PET-MAD-S 1.6+D3(BJ) (machine-learned potential) run on SrBa3H6N2Se12 (space group P-6) (remark: doubtful: the cell and its end members may not have kept one structure) finished: energy of mixing from Ba2H3NSe6 and Sr2H3NSe6 in the P-62m structure = 1.853 meV/atom